ωB97M-V/SMD//B3LYP-D4 predicts that aqueous-phase Si–N bond breaking by HCl in silicon nitride modeled by the Si(NHSiH$_3$)$_2$F-NHSiH$_3$ cluster (3 further explicit waters, etchant at 1 mol/L, its parts already together, associative path) (remark: this method missed its lab check; ωB97M-V's Si-N barriers are far below those from measured etch rates) has a largest free energy barrier at 25 °C measured from the reactants or any preceding minimum of 48.3 kJ/mol and a log10 of the reaction rate per bond in 1/s from the Eyring equation at 25 °C with the preassociated etchant complex at 1 M of 4.3.
ωB97M-V/SMD//B3LYP-D4 gives the aqueous-phase H$_3$PO$_4$ attack that cleaves the Zr–O bond of the Zr-silicate model cluster ZrF$_3$-OSi(OH)$_3$ (3 further explicit waters, etchant at 1 mol/L, a path on which the metal first binds the new group) (remark: this method missed its lab check; the metal has fewer neighbors than in many solids, so may react far more easily than its film; the metal may hold too few waters; ωB97M-V's barriers on metals are below measured ones; forms with a further bridge, which can be much lower, were left out) a largest free energy barrier at 25 °C measured from the reactants or any preceding minimum of 26.5 kJ/mol and a log10 of the Eyring rate constant per bond (s⁻¹) at 25 °C and 1 M etchant of 8.2.